Calculated properties

formula; system; theory; remark; onset of the O K-edge absorption (where the cross-section reaches 0.25 Mb) [eV]; centroid of the O K-edge absorption (over 528 to 548 eV) [eV]; peak energy of the O K-edge absorption (1st of 3 peaks) [eV]; peak energy of the O K-edge absorption (2nd of 3 peaks) [eV]; peak energy of the O K-edge absorption (3rd of 3 peaks) [eV]
am-InGaZnO4; "O atom (neighbours Ga at 1.87 Å (which has 4 O), Zn at 1.90 Å (3 O), Zn at 1.99 Å (4 O), In at 2.36 Å (5 O); 2.94 Å from the defect) at an O vacancy (charge +2; the missing O was bonded to 1 Ga and 2 Zn; nearest metals Zn at 2.6 Å, Zn at 2.8 Å, Zn at 2.9 Å, Ga at 2.9 Å and Ga at 3.5 Å), broadened by 1 eV, energy scale aligned to the experimental peak of ZnO"; LAK with a full core hole on r2SCAN geometries; "such values missed their lab check; a learned potential made the glass"; 532.29; 538.56; 534.0; 539.2; 541.3